Calculated properties

| Compound | Space group | Theory | Colour CIELAB (L*) | Colour CIELAB (a*) | Colour CIELAB (b*) | Colour CIELAB (C*) |
|---|---|---|---|---|---|---|
| Zn₃Mg₂Ba₂ | C2/m, no. 12 | r2SCAN meta-GGA | 84 | -2 | 1 | 2 |
| Rh₄Mo₃ | Immm, no. 71 | r2SCAN meta-GGA | 86 | 0.00 | 0.00 | 0.00 |
| RuSc₂P | Amm2, no. 38 | r2SCAN meta-GGA | 80 | -1 | 5 | 5 |
| LaAl3Ge2 | P63/mmc | r2SCAN meta-GGA | 84 | 3 | -2 | 3 |
| SrPdAu4In | I-4m2 | r2SCAN meta-GGA | 81 | 3 | 2 | 4 |
| Nb₃ZnBa₄O₁₂ | Im-3m, no. 229 | r2SCAN meta-GGA | 44 | -2 | -6 | 6 |
| CuPd2Te4 | C2/m | r2SCAN meta-GGA | 88 | -1 | 9 | 9 |
| PdSbSe₃ | P2₁/m, no. 11 | r2SCAN+rVV10 | 78 | -2 | 3 | 4 |
| Zn₆Ca₂Si₃ | P-62m, no. 189 | r2SCAN meta-GGA | 77 | 0.00 | -5 | 5 |
| GaTi₂ScN | P4/mmm, no. 123 | r2SCAN meta-GGA | 77 | -1 | -3 | 3 |
| Co₃Ta₄ | P6/mmm, no. 191 | r2SCAN meta-GGA | 82 | 0.00 | -2 | 2 |
| sodium zinc antimonide (NaZnSb) | P4/nmm, no. 129 | r2SCAN meta-GGA | 72 | -2 | -5 | 5 |
| Zr2SiSb3 | P-4m2 | r2SCAN meta-GGA | 80 | -3 | 3 | 4 |
| Al₂Ag₆Sr | P4/mmm, no. 123 | r2SCAN meta-GGA | 90 | 0.00 | 4 | 4 |
| Pd₂Ba₃O₇ | I4/mmm, no. 139 | r2SCAN meta-GGA | 57 | 0.00 | 21 | 21 |
| Ir₂RhHf | P4/mmm, no. 123 | r2SCAN meta-GGA | 77 | 3 | 6 | 6 |
| Bi₃PtTe | P2₁/m, no. 11 | r2SCAN+rVV10 | 82 | 3 | -2 | 4 |
| Zn₄PdLa₅ | P4/mmm, no. 123 | r2SCAN meta-GGA | 81 | -4 | 0.00 | 4 |
| Be₁₃Yb | Fm-3c, no. 226 | r2SCAN meta-GGA | 78 | -2 | 8 | 8 |
| HfAuZn2 | F-43m | r2SCAN meta-GGA | 75 | 5 | 6 | 8 |
| GaCu₂LaSi | I4mm, no. 107 | r2SCAN meta-GGA | 74 | 2 | 2 | 3 |
| ZnIrSr₆ | C2/m, no. 12 | r2SCAN+rVV10 | 80 | 0.00 | 5 | 5 |
| ScIrAl | Pnma | r2SCAN meta-GGA | 76 | 1 | -3 | 3 |
| LaYAu2 | Amm2 | r2SCAN meta-GGA | 81 | -2 | 14 | 14 |